DFT results

Task: estimate the r2SCAN + T-matrix result for La at the Si position (LaSi) in 3C-SiC (space group F-43m, no. 216) (charge -1) (remark: not checked against measurements; the defect's scattering is probably a little low; a weak resonance can come from the cell's size).
Answer: resonance frequency for phonon scattering 3.2 THz